- cubic La₅Ru₃Al₂ intermetallic (I2₁3, no. 199): r²SCAN superconducting T_c for a Coulomb pseudopotential of 0.10 3.0 K, superconducting T_c for a Coulomb pseudopotential of 0.16 1.5 K
- orthorhombic rhodium silicide (Rh₂Si) (Pnma, no. 62): r²SCAN r.m.s. amplitude of vibration of rhodium parallel to the a axis at 298 K 0.069 angstrom, rms displacement of Rh along the b axis at 298 K 0.065 angstrom, rms thermal displacement of Rh atoms parallel to c at 298 K 0.065 angstrom, r.m.s. amplitude of vibration of silicon parallel to the a axis at 298 K 0.083 angstrom, rms displacement of Si along the b axis at 298 K 0.067 angstrom, rms thermal displacement of Si atoms parallel to c at 298 K 0.071 angstrom